DFT-r2SCAN run on additional potassium atom in the amorphous TaB2 matrix, initially placed in the largest voids and relaxed, averaged over sites (remark: a learned potential made the glass) finished: Bader charge of K (at the easiest hop's saddle) = 0.52 e, Bader volume of K (at the easiest hop's saddle) = 12.7 Å³, magnetic moment of K (at the easiest hop's saddle) = 0 μB, distance from K to its nearest atom (at the easiest hop's saddle) = 2.40 Å
DFT-HSE06 run on interfacial O vacancy in the SiO2/Si(001) model 2, 1.4 Å into the Si from interface 1, total charge 0, reaction: Si-Si + HCl → Si-Cl + H-Si (remark: one path at one site in one model; may include a change elsewhere in the stack; not checked against measurements) finished: energy of the initial state relative to the neutral site alone and HCl in the gas = 0.14 eV, energy of the transition state relative to the neutral site alone and HCl in the gas = 1.68 eV, energy of the final state relative to the neutral site alone and HCl in the gas = 0.22 eV